DFT results

Q: What does DFT (r2SCAN) give for a Ga atom (bonded to 4 O; 3.73 Å from the defect) at an O vacancy (charge +2; the missing O was bonded to 1 Ga and 2 Zn; nearest metals Ga at 2.0 Å, Ga at 3.0 Å, Zn at 3.0 Å, Zn at 3.0 Å and Ga at 3.1 Å) in amorphous InGaZnO4 (cooled at 270 K/ps) (remark: such values missed their lab check; a learned potential made the glass; includes a lasting rearrangement of the glass)?
A: The quadrupole coupling C_Q of ⁷¹Ga is -9.8 MHz and the field-gradient asymmetry η is 0.88.